Computed values

We ran DFT-r2SCAN on an O atom (bonded to 2 In and 1 Ga; 2.99 Å from the defect) at an O vacancy holding one H (charge -1; as H on metal; the missing O was bonded to 2 In and 1 Ga; nearest metals Ga at 1.8 Å, In at 2.2 Å, In at 2.5 Å, Ga at 3.2 Å and In at 3.5 Å) in amorphous InGaZnO4 with a low mass density of 5.24 g cm⁻³ (remark: such values missed their lab check; a learned potential made the glass; metals trap two of the electrons, and in HSE06 such forms are almost never as stable as charge +1; includes a lasting rearrangement of the glass) and found that its nuclear quadrupole coupling constant C_Q of ¹⁷O is 5.27 MHz and its asymmetry parameter of the nuclear quadrupole interaction is 0.72.